First-principles data

orthorhombic Ba2SiS4 in Ama2 | r2SCAN | formation energy per atom: -1.84 eV/atom
orthorhombic CSn2Pb in Pmn2_1 | PET-OMat-S (machine-learned potential) | formation energy per atom: 0.65 eV/atom
tetragonal LaAu2Zn2 in I4/mmm | WC (remark: doubtful: it includes the strain energy of another functional's geometry) | formation energy per atom: -0.49 eV/atom
rhombohedral Co2PdNi2 in R3m | SevenNet-l3i5 (machine-learned potential) | formation energy per atom: 0.08 eV/atom